Calculated properties

formula; system; method; remark; adsorption energy (negative if bound) [eV]
SiH4 adsorbed on Mo(321) with an I precoverage of 6.3 nm⁻²; cell cross-section 1.11 nm^2; r²SCAN+rVV10//rev-vdW-DF2; "the same calculation in rev-vdW-DF2 missed its lab check on clean surfaces; an adsorbed state may be short-lived; it may split as it lands"; -1.26